Calculated properties

When Y,Ce-codoped polar orthorhombic (Pca2_1) Hf0.5Zr0.5O2 with Y on 6.25% and Ce on 3.12% of the cation sites and compensating vacancies on 1.56% of the O sites (stress-free, one quasi-random Zr15Hf14Y2CeO63 cell, single domain, axis 1 the long one and 3 along the polarization as counted from fluorite) is calculated with PBEsol (remark: not checked against measurements), the elastic constant C44 is 78 GPa, the elastic constant C55 is 76 GPa and the elastic constant C66 is 107 GPa.
When polar orthorhombic (Pca21) HfO2 with Al on 6.25% of the cation sites and compensating vacancies on 1.56% of the O sites ((001) film at +1% biaxial strain, one quasi-random Hf30Al2O63 cell, single domain, axis 1 the long one and 3 along the polarization as counted from fluorite) is calculated with r2SCAN (remark: not checked against measurements), the elastic constant C44 is 79 GPa, the elastic constant C55 is 50 GPa and the elastic constant C66 is 92 GPa.